DFT results

AM05 run on ZrMoCS [No. 187], under biaxial strain of +1% in the (0001) plane finished: density of states within about 0.4 eV of the Fermi level = 0.518 states/eV per atom
PBE+D3(BJ) run on ordered HfSe1.5Te0.5 [No. 164], 12% unlike-species pairs, P-3m1 ordering finished: density of states within about 0.4 eV of the Fermi level = 0.178 states/eV per atom, energy relative to the P3m1 order with 25% unlike pairs = 0.220 meV/atom
PBEsol run on ordered TiGe0.5Si1.5 [No. 21], -0.75% axial strain in the [001] direction (remark: doubtful: the average over energy may be far from the value at the Fermi level itself, and can even change the other way) finished: density of states within about 0.4 eV of the Fermi level = 0.349 states/eV per atom
r2SCAN run on PbHf3Se8 [No. 65], +1.5% axial strain in the [010] direction finished: density of states within about 0.4 eV of the Fermi level = 0.399 states/eV per atom